First-principles data

LuLi2Ag3 (space group P-3m1) by PET-OMAD-S (machine-learned potential) => Debye temperature (elastic) 195.9 K
monoclinic Au₇Cd₃ (space group C2/m, No. 12) by PET-MAD-S 1.6 (machine-learned potential) => Debye temperature (elastic) 130.1 K
orthorhombic Ti₂AgAl₃ (space group Cmmm, No. 65) by LDA => Debye temperature (elastic) 492.7 K
Hf2Ni2Zn3 (space group C2/m) by PBEsol => Debye temperature (elastic) 325.9 K
monoclinic Y₅HfN₆ (space group C2/m, No. 12) by PBEsol => Debye temperature (elastic) 609.5 K
tetragonal MgSnSb₂ (space group I-42d, No. 122) by PBEsol => Debye temperature (elastic) 188.8 K
monoclinic Ti₅Nb (space group P2/m, No. 10) by r2SCAN => Debye temperature (elastic) 281.4 K
Ga4AlSb5 (space group I-4m2) by PBEsol => Debye temperature (elastic) 260.9 K
monoclinic Ni₂AuCu₈ (space group C2/m, No. 12) by PBEsol => Debye temperature (elastic) 346.8 K
tetragonal K₃CdH₅ (space group I4/mcm, No. 140) by PBEsol => Debye temperature (elastic) 282.7 K
Mo3CoNi2Si3 (space group Imm2) by PBEsol => Debye temperature (elastic) 398.2 K
monoclinic Sc₆PtSe₅ (space group C2/m, No. 12) by PBEsol => Debye temperature (elastic) 348.9 K
hexagonal NbPtGe (space group P-6m2, No. 187) by PBEsol => Debye temperature (elastic) 310.6 K
MoGaO4 (space group I41/a) by MACE-MPA-0 (machine-learned potential) => Debye temperature (elastic) 501.1 K
monoclinic Y₅Rh₂O₁₂ (space group C2/m, No. 12) by SevenNet-0 (machine-learned potential) => Debye temperature (elastic) 427.6 K
Li2Pb2S3 (space group C2/m) by r2SCAN => Debye temperature (elastic) 218.8 K
monoclinic CrRh₃Pt₂ (space group Cm, No. 8) by PET-OMat-S (machine-learned potential) => Debye temperature (elastic) 356.8 K
monoclinic Ti₆Si₃N₂ (space group C2/m, No. 12) by PET-MAD-S 1.6 (machine-learned potential) => Debye temperature (elastic) 549.7 K
rhombohedral CsRb₂Ag₃BiSb (space group R3m, No. 160) by HSE06 => Debye temperature (elastic) 123.2 K
monoclinic HfVO₄ (space group C2/m, No. 12) by PBEsol => Debye temperature (elastic) 406.9 K
orthorhombic Li₅Y₃ (space group Amm2, No. 38) by PET-OMat-S (machine-learned potential) => Debye temperature (elastic) 241.7 K
monoclinic NaAg₃Al₂B₂S₈ (space group C2, No. 5) by MACE-MPA-0 (machine-learned potential) => Debye temperature (elastic) 307.4 K
orthorhombic ordered Mg₀.₅Zn₀.₅Se (space group Pmn2₁, No. 31) by PBEsol => Debye temperature (elastic) 252.1 K
orthorhombic Sc₂PtNiZn₄ (space group Amm2, No. 38) by PET-OMat-S (machine-learned potential) => Debye temperature (elastic) 238.1 K
tetragonal Al₇RhNi₆Ag₂ (space group I-42m, No. 121) by MACE-MPA-0 (machine-learned potential) => Debye temperature (elastic) 365.2 K
monoclinic Lu₄S₅O₃ (space group Cm, No. 8) by MACE-MPA-0+D3(BJ) (machine-learned potential) => Debye temperature (elastic) 249.5 K
monoclinic Y₂GaSn₂ (space group C2/m, No. 12) by r2SCAN => Debye temperature (elastic) 257.0 K
Pd4CoCu3O8 (space group R-3m) by CHGNet 0.3.0 (machine-learned potential) => Debye temperature (elastic) 280.2 K
CaCoGa4 (space group Pmma) by PBEsol => Debye temperature (elastic) 366.6 K
monoclinic Ca₂Au₂Mg₃ZnGa₂ (space group C2, No. 5) by PET-MAD-S 1.6 (machine-learned potential) => Debye temperature (elastic) 272.9 K
orthorhombic BaMgAuGa₂ (space group Imm2, No. 44) by PBEsol => Debye temperature (elastic) 228.5 K
monoclinic Ca₃Sc₂HfAs₆ (space group C2/m, No. 12) by PBEsol => Debye temperature (elastic) 298.7 K